Within DFT (r2SCAN), V_O defect in amorphous InGaZnO4 (mean over O sites whose first shell is 2 Ga + 2 Zn) (remark: a learned potential made the glass; not checked against measurements) is found to have an energy referenced to the average over O sites, charge +2 of -0.02 eV.